Within r²SCAN+rVV10 shifted to the HSE06 gap, thulium(III) iodide (TmI₃) (#12) (remark: 4f levels left out) is found to have an onset of direct absorption at 1 per μm of 4.08 eV, a computed onset above band gap of 0.44 eV, an onset of direct absorption at 10 per μm of 4.26 eV, a direct absorption at 589 nm of 0.00 per μm and an efficiency of an ideal solar cell 0.5 μm thick by direct absorption of 0.0 %.